At the GAM level, HgWN2 [P63/mmc] shows a mean atomic volume of 14 Å^3/atom.